DFT results

Formula, System, Theory, Remark, Energy relative to N on the surface [eV]
nitrogen interstitial in the subsurface region of NbSi2(10-12) (Si-terminated), "N coverage 4.9 atoms/nm² (5 per cell), most weakly bound atom at its most stable site 2.15–4.3 Å below the surface, the rest staying adsorbed", BEEF-vdW on rescaled rev-vdW-DF2 geometries, the same calculation in rev-vdW-DF2 missed its lab check on pure metals, 1.67
subsurface interstitial N under the Si/Ti-terminated C54-TiSi2(131) surface, "axes a < b < c, the most weakly bound atom of an adsorbed layer of 9.5 N atoms/nm² (7 per cell), with the others left on the surface, most stable site up to 2.15 Å deep", RPBE on rescaled rev-vdW-DF2 geometries, "the same calculation in rev-vdW-DF2 missed its lab check on pure metals; the layer reconstructs the surface, and other reconstructions may be lower", -0.25
interstitial nitrogen just below the Ni/Si-terminated (010) surface of NiSi, "axes b < a < c, weakest-bound N of an adlayer of 5.2 atoms/nm² (3 per cell) moved into its most stable site no more than 2.15 Å below the surface, other N atoms left on the surface", r2SCAN+rVV10 on rescaled rev-vdW-DF2 geometries, the same calculation in rev-vdW-DF2 missed its lab check on pure metals, 2.46